Calculated properties

| Formula | Space group | Functional | Shear modulus [GPa] | Elastic modulus [GPa] |
|---|---|---|---|---|
| O14 Pb1 Ti3 Y4 | R-3m | r2SCAN | 99 | 252 |
| Bi4 Pd1 Pr2 | P-4m2 | r2SCAN+rVV10 | 26 | 70 |
| B3 Be1 Ta4 | Pmm2 | r2SCAN | 213 | 509 |
| Cd1 O5 Se2 | C2/c | r2SCAN+rVV10 | 18 | 48 |